compound; symmetry; system; functional; average nearest-neighbour interatomic distance [Å]; shortest bond length from Y to its first coordination sphere [Å]; first-shell Y bond distance (max.) [Å]
LaYTa2O8; P2; +2.4% shear strain between [010] and [001]; HSE06 hybrid DFT; 1.987; 2.281; 2.737